compound  symmetry  system  method  remark  result
TaTiPtAl3  P63mc  -  r²SCAN  -  density of states within about 0.4 eV of the Fermi energy 0.648 states/eV per atom
InFeIr2  Fm-3m  -  r2SCAN-L  -  density of states within about 0.4 eV of the Fermi energy 0.774 states/eV per atom; spin polarization near E<sub>F</sub> -61.17 %; largest local magnetic moment (spin contribution) 3.245 μ_B
HfNi<sub>3</sub>PdSb<sub>4</sub>Zr<sub>2</sub>  Pm, No. 6  -  LDA  -  density of states within about 0.4 eV of the Fermi energy 0.497 states/eV per atom
La2MnPt3As4  P-4m2  spins alternating (100) planes  GGA-PBEsol  -  density of states within about 0.4 eV of the Fermi energy 0.466 states/eV per atom; largest local magnetic moment (spin contribution) 3.313 μ_B; energy relative to the FM-initialized state -23.47 meV per Mn atom
As<sub>3</sub>GaIn<sub>2</sub>  C2/m, No. 12  -2% biaxial strain parallel to (001)  r²SCAN  -  density of states within about 0.4 eV of the Fermi energy 0.296 states/eV per atom; strain energy E<sub>s</sub> 9.012 meV atom⁻¹; mean biaxial stress (tension positive) -3.077 GPa
AgCuSnTe<sub>3</sub>  P2<sub>1</sub>/m, No. 11  +0.8% [100] uniaxial strain  HSE06  -  density of states within about 0.4 eV of the Fermi energy 0.368 states/eV per atom
ordered NbAl<sub>0.5</sub>Ga<sub>0.5</sub>  Fdd2, No. 43  -  r²SCAN  -  density of states within about 0.4 eV of the Fermi energy 0.332 states/eV per atom
Cu<sub>5</sub>Fe<sub>3</sub>  P2/m, No. 10  -  GGA-PBEsol  doubtful: the cells may be in different spin or electronic states, so their differences needn't come from the stated change  density of states within about 0.4 eV of the Fermi energy 0.865 states/eV per atom; largest local magnetic moment (spin contribution) 2.613 μ_B
CaCr<sub>2</sub>O<sub>5</sub>  P2<sub>1</sub>/m, No. 11  at the lattice parameters of SrCr<sub>2</sub>O<sub>5</sub>  GGA-PBEsol  -  density of states within about 0.4 eV of the Fermi energy 0.419 states/eV per atom; largest local magnetic moment (spin contribution) 1.509 μ_B
Al<sub>11</sub>Cr<sub>4</sub>  P-1, No. 2  under 4 GPa pressure  GGA-PBEsol  doubtful: the cells may differ in a second way, such as a distortion that only some of them made, so their differences needn't come from the stated change  density of states within about 0.4 eV of the Fermi energy 0.534 states/eV per atom; largest local magnetic moment (spin contribution) 0.002 μ_B
CGe<sub>3</sub>Si<sub>2</sub>  P3m1, No. 156  -  GFN1-xTB (tight binding)  -  density of states within about 0.4 eV of the Fermi energy 0.196 states/eV per atom
C<sub>2</sub>N<sub>5</sub>Nb<sub>4</sub>Ta<sub>3</sub>  R3m, No. 160  under 12 GPa pressure  LDA  -  density of states within about 0.4 eV of the Fermi energy 0.375 states/eV per atom
ordered Ag<sub>2</sub>Zn<sub>0.5</sub>Cd<sub>0.5</sub>O<sub>4</sub>  F-43m, No. 216  at the lattice parameters of Cu<sub>4</sub>ZnCdO<sub>8</sub>  rSCAN  doubtful: the cells may be in different spin or electronic states, so their differences needn't come from the stated change  density of states within about 0.4 eV of the Fermi energy 0.883 states/eV per atom
ordered Ta<sub>0.5</sub>Nb<sub>0.5</sub>PtSe<sub>3</sub>Te  P3m1, No. 156  -  rVV10  -  density of states within about 0.4 eV of the Fermi energy 0.402 states/eV per atom
CoHfSi  Pnma, No. 62  -  BLYP  -  density of states within about 0.4 eV of the Fermi energy 0.680 states/eV per atom
CoLiSiZr  P-43m, No. 215  -  MGGAC  -  density of states within about 0.4 eV of the Fermi energy 0.264 states/eV per atom; spin polarization near E<sub>F</sub> 14.28 %; largest local magnetic moment (spin contribution) 1.545 μ_B
Zr8Pt4Zn3Hg  Immm  +3% biaxial strain in the (001) plane, other dimensions held  r²SCAN  -  density of states within about 0.4 eV of the Fermi energy 0.866 states/eV per atom; strain energy E<sub>s</sub> 28.86 meV atom⁻¹; mean biaxial stress (tension positive) 7.913 GPa
GeSiY  P6/mmm, No. 191  -  AM05  -  density of states within about 0.4 eV of the Fermi energy 0.533 states/eV per atom
Al<sub>2</sub>Ge<sub>4</sub>Mn<sub>6</sub>Sc  P-6m2, No. 187  spin-unpolarized  GGA-PBEsol  -  density of states within about 0.4 eV of the Fermi energy 1.259 states/eV per atom; energy relative to the FM-initialized state 98.84 meV per Mn atom
pyrochlore bismuth iridate  -  -  WC  -  density of states within about 0.4 eV of the Fermi energy 0.349 states/eV per atom
LaSi<sub>4</sub>Y<sub>3</sub>  Cm, No. 8  Cm ordering, 44% unlike pairs  HSE06  -  density of states within about 0.4 eV of the Fermi energy 0.496 states/eV per atom
C<sub>2</sub>CdZr<sub>3</sub>  P6<sub>3</sub>/mmc, No. 194  -  SOGGA  -  density of states within about 0.4 eV of the Fermi energy 0.483 states/eV per atom
Mo2NbSnS8  Amm2  -  OFR2  -  density of states within about 0.4 eV of the Fermi energy 0.416 states/eV per atom
Zr3Sc3Rh4In6  Amm2  at 8 GPa  r²SCAN  -  density of states within about 0.4 eV of the Fermi energy 0.527 states/eV per atom